Simulation summary

Ag<sub>2</sub>HgGeS<sub>2</sub>Te<sub>2</sub> (C2, monoclinic) / MACE-MPA-0 (machine-learned potential) / energy of formation -0.2 eV/atom
Pt<sub>2</sub>Te<sub>3</sub> (C2/m, monoclinic), silver-for-platinum substitution (Ag<sub>Pt</sub>) (next to 6 Te), 1 of 12 replaced / r2SCAN / lattice constant a 6.998 Å / lattice constant b 4.039 Å / lattice constant c 17.76 Å / mean distance from the doped site to its 6 nearest neighbours 2.836 Å / change in volume per atom 0.091 %
Nb3WV2C6 (Pm), neutral Nb vacancy (site 3 of 3), 24-atom cell / PBEsol / density of states within about 0.4 eV of the Fermi level 0.387 states/eV per atom
Ti<sub>7</sub>VC<sub>4</sub> (R3m, rhombohedral) / PBEsol / density of states within about 0.4 eV of the Fermi level 0.624 states/eV per atom